Calculated properties

When the vapor-phase ligand metathesis of RuOF$_{4}$ with AlH$_{3}$ giving RuH(O)F$_{3}$ and AlH$_{2}$F is calculated with ωB97X-D3(BJ), the new Al–F bond length in the second product is 1.66 Å, the second-product Mayer bond order for the newly created Al–F bond is 1.08 and the Hirshfeld charge of the aluminum atom in the second product is 0.61 e.
When the bimolecular gas-phase insertion step SiH$_{2}$ + AlF$_{3}$ → Al(SiH$_{2}$F)F$_{2}$ is calculated with ωB97X-D3(BJ), the reacting Al-F bond length in reactant 1 is 1.64 Å, the Mayer bond order of the first reactant's reacting aluminum–fluorine bond is 1.15 and the Hirshfeld atomic charge on aluminum in reactant 1 is 0.86 e.
We ran PBE0-D3(BJ) on gaseous AlF2Cl and found that its central-atom-to-ligand Al-F distance is 1.631 Å, its central-atom-to-ligand Al-Cl distance is 2.060 Å, its partial charge on the central Al from IAO population analysis is 1.56 e and its q$_{Bader}$(Al), central atom is 2.52 e.
When the gas-phase ligand exchange MoOF4 + AlH3 → MoH(O)F3 + AlH2F is calculated with ωB97X-D3(BJ), the new Al–F bond length in the second product is 1.66 Å, the second-product Mayer bond order for the newly created Al–F bond is 1.08 and the Hirshfeld charge of the aluminum atom in the second product is 0.61 e.
When the reactant-side complex (gas-phase ligand exchange, AlF$_{3}$ + Al(CH$_{3}$)$_{3}$ → Al(CH$_{3}$)F$_{2}$ + Al(CH$_{3}$)$_{2}$F) (singlet) is calculated with ωB97X-D3(BJ), the Al-F internuclear distance for the bond broken in going from reactants to products is 1.66 Å, the Mayer bond order (MBO) of the Al–F bond cleaved during the reaction is 1.08, the Al-C internuclear distance for the bond broken in going from reactants to products is 1.99 Å, the Mayer bond order (MBO) of the Al–C bond cleaved during the reaction is 0.90, the Al-C bond distance (bond that forms during the reaction) is 2.23 Å and the Mayer bond order (MBO) of the Al–C bond created during the reaction is 0.46.
When the gas-phase ligand exchange AlF3 + SiH3N(CH3)2 → Al(N(CH3)2)F2 + SiH3F is calculated with ωB97X-D3(BJ), the reacting Al-F bond length in reactant 1 is 1.64 Å, the Mayer bond order of the first reactant's reacting aluminum–fluorine bond is 1.15, the Hirshfeld atomic charge on aluminum in reactant 1 is 0.86 e, the second reactant's reacting Si–N bond length is 1.72 Å, the MBO of the reacting Si–N bond in reactant 2 is 1.11 and the Hirshfeld charge of the silicon atom in the second reactant is 0.34 e.
When gaseous AlF3 (name: aluminium trifluoride) is calculated with ωB97X-D3(BJ), the Al–F distance (center to ligand) is 1.636 Å and the angle F-Al-F is 120 deg.
When gaseous AlF3(NHMe2) is calculated with PBE0-D3(BJ), the central-atom-to-ligand Al-F distance is 1.660 Å, the central-atom-to-ligand Al-N distance is 1.980 Å, the partial charge on the central Al from IAO population analysis is 1.62 e and the q$_{Bader}$(Al), central atom is 2.56 e.
We ran ωB97X-D3(BJ) on the precursor complex in the gas-phase ligand metathesis of WF6 with AlCl3 giving WClF5 and AlCl2F (singlet state) and found that its Al-F bond distance (bond that forms during the reaction) is 1.96 Å and its Mayer bond order (MBO) of the Al–F bond created during the reaction is 0.37.
When the reactant-side complex (gas-phase ligand exchange, RuOF$_{4}$ + AlH$_{3}$ → RuH(O)F$_{3}$ + AlH$_{2}$F) (singlet) is calculated with ωB97X-D3(BJ), the Al-F bond distance (bond that forms during the reaction) is 1.99 Å and the Mayer bond order (MBO) of the Al–F bond created during the reaction is 0.30.
We ran ωB97X-D3(BJ) on the TS for the homogeneous vapor-phase exchange of ligands that converts MoOF$_{4}$ and Al(CH$_{3}$)$_{3}$ into MoO(CH$_{3}$)F$_{3}$ and Al(CH$_{3}$)$_{2}$F (singlet path, step 2 of 2) and found that its Al-F bond distance (bond that forms during the reaction) is 1.71 Å and its Mayer bond order (MBO) of the Al–F bond created during the reaction is 0.79.
We ran ωB97X-D3(BJ) on an intermediate of the gas-phase ligand exchange TiF4 + Al(CH3)3 → Ti(CH3)F3 + Al(CH3)2F (singlet, with both the old and the new bonds) and found that its Al-F bond distance (bond that forms during the reaction) is 1.77 Å and its Mayer bond order (MBO) of the Al–F bond created during the reaction is 0.63.
We ran ωB97X-D3(BJ) on gaseous AlF3(CO)⁻ (doublet, anion of: carbonyltrifluoroaluminium) and found that its Al–F distance (center to ligand) is 1.692 Å, its distance between the aluminum and carbon atoms is 2.037 Å, its θ$_{min}$(C–Al–F) is 105 deg, its max. bond angle C-Al-F is 114 deg, its θ$_{min}$(F–Al–F) is 110 deg and its maximum F-Al-F angle is 112 deg.
When the reactant-side complex (gas-phase ligand exchange, MoOF$_{4}$ + AlH$_{3}$ → MoH(O)F$_{3}$ + AlH$_{2}$F) (singlet) is calculated with ωB97X-D3(BJ), the Al-F bond distance (bond that forms during the reaction) is 3.34 Å and the Mayer bond order (MBO) of the Al–F bond created during the reaction is 0.00.
We ran ωB97X-D3(BJ) on the transition state of the gas-phase ligand exchange RuF5 + AlH3 → RuHF4 + AlH2F (quartet path) and found that its length of the developing aluminum–fluorine bond is 2.06 Å and its Mayer bond order of the incipient Al···F bond is 0.23.
When the product-side complex on the gas-phase ligand-exchange pathway from NbF$_{5}$ + Al(CH$_{3}$)$_{3}$ to Nb(CH$_{3}$)F$_{4}$ + Al(CH$_{3}$)$_{2}$F (singlet) is calculated with ωB97X-D3(BJ), the Al-F bond distance (bond that forms during the reaction) is 1.82 Å and the Mayer bond order (MBO) of the Al–F bond created during the reaction is 0.56.